## MgO (Fm-3m), N on O's site, charge +1, spin 1, about D3d symmetry
DFT-HSE06 results
remark: such values missed their lab check; not corrected for spin contamination
DSS: 37561 MHz
unsigned ZFS E value (electron spin dipolar term only): 0.00 MHz

## alpha-quartz SiO₂ (P3₂21), zirconium–oxygen complex (Zr_Si–Oᵢ), charge state +2, total spin 1, approximate point group C1
PBEsol on HSE06 geometries results
remark: such values missed their lab check; not corrected for spin contamination
DSS: 47484 MHz
unsigned ZFS E value (electron spin dipolar term only): 184 MHz

## diamond cubic Si (Fd-3m), Al on Si's site next to a vacancy of Si, charge -1, spin 1, about D3d symmetry
PBEsol on HSE06 geometries results
remark: such values missed their lab check; the ground state is unsure; not corrected for spin contamination; values under 150 MHz may be the supercell's
DSS: 124 MHz
unsigned ZFS E value (electron spin dipolar term only): 0.00 MHz

## 4H-SiC (P63mc), Mg on Si's site, 4H polytype, charge 0, spin 1, on the quasi-cubic site of Si, about Cs symmetry
DFT-HSE06 results
remark: such values missed their lab check; not corrected for spin contamination
DSS: 1639 MHz
unsigned ZFS E value (electron spin dipolar term only): 210 MHz

## bixbyite In₂O₃, magnesium–vacancy complex (Mg_In–V_In), charge 0, spin 1, on the In site with 6 O at a mean 2.18 Å and the In site with 6 O at a mean 2.19 Å, about C1 symmetry
PBEsol on HSE06 geometries results
remark: such values missed their lab check; not corrected for spin contamination
DSS: 43135 MHz
unsigned ZFS E value (electron spin dipolar term only): 312 MHz

## C (Fd-3m), As on C's site next to a vacancy of C, charge +1, spin 1, about D3d symmetry
PBEsol on HSE06 geometries results
remark: such values missed their lab check; not corrected for spin contamination
DSS: 585 MHz
unsigned ZFS E value (electron spin dipolar term only): 0.00 MHz

## sapphire (Al₂O₃), carbon dopant on an oxygen site, charge state 0, total spin 1, approximate point group C2
PBEsol on HSE06 geometries results
remark: such values missed their lab check; not corrected for spin contamination; values under 150 MHz may be the supercell's
DSS: 18345 MHz
unsigned ZFS E value (electron spin dipolar term only): 115 MHz

## 3C-GaP, gallium vacancy, charge q = -1, electron spin 1, symmetry ≈ C_3v
PBEsol on HSE06 geometries results
remark: such values missed their lab check; not corrected for spin contamination
DSS: 672 MHz
unsigned ZFS E value (electron spin dipolar term only): 0.00 MHz

## α-GaN, interstitial nitrogen, +1 charge state, spin-1, near-Cs symmetry
PBEsol on HSE06 geometries results
remark: such values missed their lab check; not corrected for spin contamination; values under 150 MHz may be the supercell's
DSS: 14385 MHz
unsigned ZFS E value (electron spin dipolar term only): 54 MHz

## tetragonal rutile SnO₂, nitrogen dopant on an oxygen site, charge state +3, total spin 1, approximate point group C1
DD-PBE0 on HSE06 geometries results
remark: such values missed their lab check; this charge is never the stable one; not corrected for spin contamination
DSS: 33215 MHz
unsigned ZFS E value (electron spin dipolar term only): 449 MHz